| Formula | Symmetry | System | Method | Remark | Highest-frequency Γ mode without LO–TO splitting [cm⁻¹] |
|---|---|---|---|---|---|
| Ga1 In2 P2 Sb1 | P3m1 | - | DFT-PBEsol | without LO-TO splitting | 342 |
| Al2 C1 S1 | R3m | - | optB86b-vdW | without LO-TO splitting | 724 |
| Ge1 O7 Sc2 Si1 | Cm | - | MACE-MPA-0 (machine-learned potential) | without LO-TO splitting | 1013 |
| Ga2 N3 Y1 | Immm | - | rev-vdW-DF2 | without LO-TO splitting | 580 |
| cristobalite-type BAsO4 | I-4 | +3% biaxial strain in the (110) plane | DFT-PBEsol | without LO-TO splitting | 940 |
| Al2 Ti1 | Cmmm | -2.4% biaxial strain in the (001) plane | PET-OMAD-S (machine-learned potential) | without LO-TO splitting | 368 |
| Br2 Hg1 | P4₂/nmc | - | r2SCAN+D3(BJ) | without LO-TO splitting | 165 |
| Ge2 Na1 Zn2 | I4/mmm | - | DFT-r2SCAN | without LO-TO splitting | 254 |